- Ti₂N [#136], Hf diffusion via vacancies, on the Ti sublattice, in a pair with one Ti vacancy: PBEsol on r2SCAN geometries (remark: not checked against measurements; activation energies built on it missed their lab check) migration barrier Em (∥ [001]) 2.40 eV, upper bound on the migration barrier for three-dimensional diffusion 2.43 eV, energy of the highest solute–vacancy exchange transition state above the lowest-energy solute–vacancy pair 2.27 eV